OsCd2C6N6 in P-31m, neutral vacant nitrogen site (VN), calculated in a cell of 30 atoms; HSE06; calculated largest E_g near the Fermi energy 1.488 eV; calculated energy separation between the highest filled and lowest empty states 1.388 eV; total spin moment m_s of the cell 1 μ_B; largest single-site spin moment (m_max) 0.335 μ_B